Within r²SCAN, Bi₂ZnK₄ [R-3m, no. 166] (remark: doubtful) is found to have an εs of 8.5. Within r²SCAN, YSc₃O₆ [R-3, no. 148] is found to have an εs of 17.0.